Simulation summary

formula	system	functional	remark	result
InGaZnO4 (amorphous)	O atom (bonded to 1 In, 2 Ga and 1 Zn; to 1 In, 1 Ga and 1 Zn without the defect; 2.81 Å from the defect) at interstitial H (charge -1; as a hydroxyl; nearest metals Zn at 2.3 Å, Ga at 2.3 Å, Ga at 2.5 Å, Ga at 2.6 Å and Zn at 2.9 Å)	DFT (r2SCAN)	not checked against measurements; a learned potential made the glass; it may ionize in a larger cell; metals trap two of the electrons, and in HSE06 such forms are almost never as stable as charge +1; without the cell's charged background, about 0.2 eV higher per unit of positive charge; with the core hole its sign may differ	initial-state O 1s binding-energy shift (relative to its element's mean in the defect-free film) -0.11 eV; initial-state O 1s binding-energy shift (relative to the same atom without the defect) -0.11 eV
amorphous In-Ga-Zn oxide (In:Ga:Zn = 2:1:1)	O atom (bonded to 2 In and 2 Zn; 2.72 Å from the defect) at an O vacancy (charge 0; the missing O was bonded to 2 In, 1 Ga and 1 Zn; nearest metals Ga at 1.7 Å, In at 2.0 Å, In at 2.2 Å, Zn at 2.2 Å and Zn at 3.1 Å)	DFT (r2SCAN)	not checked against measurements; a learned potential made the glass; it may ionize in a larger cell; with the core hole its sign may differ	initial-state O 1s binding-energy shift (relative to its element's mean in the defect-free film) -0.38 eV; initial-state O 1s binding-energy shift (relative to the same atom without the defect) 0.27 eV
Ga2O3 (amorphous)	O atom (bonded to 3 Ga; 3.32 Å from the defect) at an O vacancy holding one H (charge -1; as H on metal; the missing O was bonded to 3 Ga; nearest metals Ga at 1.5 Å, Ga at 1.7 Å, Ga at 2.2 Å, Ga at 2.9 Å and Ga at 3.4 Å)	DFT (r2SCAN)	not checked against measurements; a learned potential made the glass; metals trap two of the electrons, and in HSE06 such forms are almost never as stable as charge +1; includes a lasting rearrangement of the glass; without the cell's charged background, about 0.2 eV higher per unit of positive charge; with the core hole its sign may differ	initial-state O 1s binding-energy shift (relative to its element's mean in the defect-free film) 0.27 eV; initial-state O 1s binding-energy shift (relative to the same atom without the defect) -0.48 eV
amorphous Ga-Zn mixed oxide with a molar Ga-to-Zn ratio of 5:1	O atom (bonded to 2 Ga and 1 Zn; 2.84 Å from the defect) at an O vacancy holding two H (charge 0; as two H on metals; the missing O was bonded to 3 Ga; nearest metals Ga at 1.6 Å, Ga at 2.0 Å, Ga at 2.1 Å, Ga at 3.5 Å and Ga at 3.5 Å)	DFT (r2SCAN)	not checked against measurements; a learned potential made the glass; with the core hole its sign may differ	initial-state O 1s binding-energy shift (relative to its element's mean in the defect-free film) -0.72 eV; initial-state O 1s binding-energy shift (relative to the same atom without the defect) -0.03 eV
In-Ga-Zn oxide (amorphous, 1:3:2 metal atomic ratio)	O atom (bonded to 2 Ga and 1 Zn; 3.28 Å from the defect) at an O vacancy (charge 0; the missing O was bonded to 1 In, 1 Ga and 1 Zn; nearest metals Zn at 1.7 Å, In at 2.0 Å, Ga at 2.6 Å, Zn at 3.2 Å and Ga at 3.6 Å)	DFT (r2SCAN)	not checked against measurements; a learned potential made the glass; with the core hole its sign may differ	initial-state O 1s binding-energy shift (relative to its element's mean in the defect-free film) 0.39 eV; initial-state O 1s binding-energy shift (relative to the same atom without the defect) -0.02 eV
amorphous In-Ga-Zn oxide (In:Ga:Zn = 3:1:1)	O atom (bonded to 3 In and 1 Ga; 2.51 Å from the defect) at interstitial H (charge -1; as H on metal; nearest metals Ga at 1.6 Å, Ga at 2.1 Å, Ga at 3.1 Å, In at 3.2 Å and In at 3.2 Å)	DFT (r2SCAN)	not checked against measurements; a learned potential made the glass; usually not the lowest form at this charge; without the cell's charged background, about 0.2 eV higher per unit of positive charge; with the core hole its sign may differ	initial-state O 1s binding-energy shift (relative to its element's mean in the defect-free film) 0.04 eV; initial-state O 1s binding-energy shift (relative to the same atom without the defect) -0.35 eV
In-Ga-Zn oxide (amorphous, 4:2:3 metal atomic ratio)	O atom (bonded to 1 In, 1 Ga and 2 Zn; 3.44 Å from the defect) at interstitial H (charge -1; as a hydroxyl; nearest metals Zn at 2.4 Å, Ga at 2.5 Å, Zn at 3.0 Å, In at 3.2 Å and Ga at 3.3 Å)	DFT (r2SCAN)	not checked against measurements; a learned potential made the glass; it may ionize in a larger cell; metals trap two of the electrons, and in HSE06 such forms are almost never as stable as charge +1; includes a lasting rearrangement of the glass; without the cell's charged background, about 0.2 eV higher per unit of positive charge; with the core hole its sign may differ	initial-state O 1s binding-energy shift (relative to its element's mean in the defect-free film) 0.02 eV; initial-state O 1s binding-energy shift (relative to the same atom without the defect) -0.22 eV
amorphous In-Zn mixed oxide with a molar In-to-Zn ratio of 1:3	O atom (neighbours Zn at 1.95 Å (which has 4 O), Zn at 2.12 Å (4 O), In at 2.13 Å (5 O), In at 2.15 Å (5 O)), defect-free, quenched sample 3	DFT (r2SCAN)	not checked against measurements; a learned potential made the glass	initial-state O 1s binding-energy shift (relative to its element's mean in the defect-free film) -0.02 eV
In-Ga-Zn oxide (amorphous, 2:2:1 metal atomic ratio)	O atom (bonded to 2 In and 1 Ga; to 3 In and 1 Ga without the defect; 3.72 Å from the defect) at interstitial H (charge +1; as a hydroxyl; nearest metals In at 2.3 Å, Ga at 2.6 Å, In at 2.6 Å, In at 2.7 Å and Ga at 2.9 Å)	DFT (r2SCAN)	not checked against measurements; a learned potential made the glass; without the cell's charged background, about 0.2 eV higher per unit of positive charge; with the core hole its sign may differ	initial-state O 1s binding-energy shift (relative to its element's mean in the defect-free film) -0.64 eV; initial-state O 1s binding-energy shift (relative to the same atom without the defect) -0.65 eV
amorphous In-Ga mixed oxide with a molar In-to-Ga ratio of 3:1	O atom (bonded to 1 In and 2 Ga; 2.77 Å from the defect) at an O vacancy holding two H (charge 0; as two H on metals; the missing O was bonded to 2 In and 2 Ga; nearest metals Ga at 2.1 Å, In at 2.1 Å, Ga at 2.2 Å, In at 2.5 Å and Ga at 3.3 Å)	DFT (r2SCAN)	not checked against measurements; a learned potential made the glass; with the core hole its sign may differ	initial-state O 1s binding-energy shift (relative to its element's mean in the defect-free film) 0.31 eV; initial-state O 1s binding-energy shift (relative to the same atom without the defect) 0.13 eV
In-Ga-Zn oxide (amorphous, 2:3:1 metal atomic ratio)	O atom (bonded to 2 Ga and 1 Zn; 2.94 Å from the defect) at interstitial H (charge -1; as a hydroxyl; nearest metals Ga at 2.3 Å, Ga at 2.4 Å, Ga at 2.5 Å, In at 2.5 Å and In at 2.8 Å)	DFT (r2SCAN)	not checked against measurements; a learned potential made the glass; it may ionize in a larger cell; metals trap two of the electrons, and in HSE06 such forms are almost never as stable as charge +1; without the cell's charged background, about 0.2 eV higher per unit of positive charge; with the core hole its sign may differ	initial-state O 1s binding-energy shift (relative to its element's mean in the defect-free film) -1.18 eV; initial-state O 1s binding-energy shift (relative to the same atom without the defect) -0.63 eV
amorphous In-Ga mixed oxide with a molar In-to-Ga ratio of 1:5	O atom (bonded to 1 In and 2 Ga; 2.72 Å from the defect) at an O vacancy (charge 0; the missing O was bonded to 3 Ga; nearest metals Ga at 1.4 Å, Ga at 1.5 Å, Ga at 2.3 Å, Ga at 2.7 Å and Ga at 3.4 Å)	DFT (r2SCAN)	not checked against measurements; a learned potential made the glass; includes a lasting rearrangement of the glass; with the core hole its sign may differ	initial-state O 1s binding-energy shift (relative to its element's mean in the defect-free film) 0.06 eV; initial-state O 1s binding-energy shift (relative to the same atom without the defect) 0.13 eV
amorphous In-Ga-Zn oxide (In:Ga:Zn = 1:4:1)	O atom (bonded to 3 Ga; 2.81 Å from the defect) at interstitial H (charge -1; as a hydroxyl; nearest metals Ga at 2.4 Å, Ga at 2.4 Å, Ga at 2.4 Å, Ga at 2.5 Å and Ga at 2.8 Å)	DFT (r2SCAN)	not checked against measurements; a learned potential made the glass; it may ionize in a larger cell; metals trap two of the electrons, and in HSE06 such forms are almost never as stable as charge +1; without the cell's charged background, about 0.2 eV higher per unit of positive charge; with the core hole its sign may differ	initial-state O 1s binding-energy shift (relative to its element's mean in the defect-free film) -0.15 eV; initial-state O 1s binding-energy shift (relative to the same atom without the defect) 0.03 eV
amorphous In-Ga-Zn oxide (In:Ga:Zn = 1:1:2)	O atom (bonded to 1 In and 2 Ga; 3.38 Å from the defect) at interstitial H (charge +1; as a hydroxyl; nearest metals Ga at 2.3 Å, Zn at 2.4 Å, Ga at 2.7 Å, Zn at 2.9 Å and Ga at 3.6 Å)	DFT (r2SCAN)	not checked against measurements; a learned potential made the glass; without the cell's charged background, about 0.2 eV higher per unit of positive charge; with the core hole its sign may differ	initial-state O 1s binding-energy shift (relative to its element's mean in the defect-free film) 0.41 eV; initial-state O 1s binding-energy shift (relative to the same atom without the defect) 0.22 eV
amorphous In-Ga oxide (In:Ga = 1:1)	O atom (neighbours Ga at 1.85 Å (which has 4 O), In at 2.04 Å (4 O), In at 2.14 Å (6 O); H at 2.26 Å; 2.26 Å from the defect) at interstitial H (charge -1; as H on metal; nearest metals Ga at 1.5 Å, In at 1.9 Å, In at 3.1 Å, Ga at 3.2 Å and Ga at 3.2 Å)	DFT (r2SCAN)	not checked against measurements; a learned potential made the glass; usually not the lowest form at this charge; without the cell's charged background, about 0.2 eV higher per unit of positive charge; with the core hole its sign may differ	initial-state O 1s binding-energy shift (relative to its element's mean in the defect-free film) -0.34 eV; initial-state O 1s binding-energy shift (relative to the same atom without the defect) -1.31 eV
amorphous Ga-Zn mixed oxide with a molar Ga-to-Zn ratio of 2:1	O atom (bonded to 3 Ga; 2.58 Å from the defect) at an O vacancy holding two H (charge +2; as one H on metal and a hydroxyl; the missing O was bonded to 3 Ga; nearest metals Ga at 1.6 Å, Ga at 2.0 Å, Ga at 2.3 Å, Zn at 3.1 Å and Ga at 3.2 Å)	DFT (r2SCAN)	not checked against measurements; a learned potential made the glass; without the cell's charged background, about 0.2 eV higher per unit of positive charge; with the core hole its sign may differ	initial-state O 1s binding-energy shift (relative to its element's mean in the defect-free film) 1.20 eV; initial-state O 1s binding-energy shift (relative to the same atom without the defect) 0.78 eV